CdHg7Zn2Te10 in P1 by optB88-vdW (remark: doubtful: it includes the strain energy of another functional's geometry) => mixing enthalpy with respect to Cm Cd4ZnTe5 and Cm Hg4ZnTe5 1.283 meV/atom